DFT results

According to rev-vdW-DF2, Ti(NO3)4(s) (molecular crystal, space group P21/c, 4 formula units per primitive cell) has a mean Ti-O bond length of 2.090 Å, a shortest intermolecular O-N contact of 2.88 Å, a shortest intermolecular O-O contact of 2.91 Å, a shortest intermolecular N-N contact of 3.74 Å and a shortest intermolecular Ti-O contact of 4.03 Å. At the rev-vdW-DF2 level, solid Ti2(C6H12O2)2(dmae)4 (C6H12O2 has SMILES CC(C)([O-])C(C)(C)[O-]) (molecular crystal, space group P-1, 1 formula unit per primitive cell) shows a mean Ti-O bond length of 1.953 Å, a mean Ti-N bond length of 2.315 Å, a mean bridged Ti-Ti distance of 3.344 Å, a shortest intermolecular C-H contact of 2.79 Å, a shortest intermolecular N-H contact of 2.69 Å and a shortest intermolecular H-H contact of 2.24 Å. According to rev-vdW-DF2, solid Ti(C11H19O4)2(NEt2)2 (C11H19O4 has SMILES CC(C)(C)OC(=O)C=C([O-])OC(C)(C)C) (molecular crystal, space group P-1, 4 formula units per primitive cell, an ordered model of a disordered crystal) has a mean Ti-O bond length of 2.069 Å, a mean Ti-N bond length of 1.936 Å, a shortest intermolecular O-H contact of 2.31 Å, a shortest intermolecular C-H contact of 2.66 Å and a shortest intermolecular H-H contact of 2.16 Å. According to rev-vdW-DF2, solid Ti(C8H16O2S)2 (C8H16O2S has SMILES CC(C)([O-])CSCC(C)(C)[O-]) (molecular crystal, space group C2/c, 2 formula units per primitive cell) has a mean Ti-O bond length of 1.823 Å, a shortest intermolecular H-H contact of 2.13 Å, a shortest intermolecular S-H contact of 2.85 Å, a shortest intermolecular C-H contact of 2.80 Å and a shortest intermolecular Ti-C contact of 4.12 Å.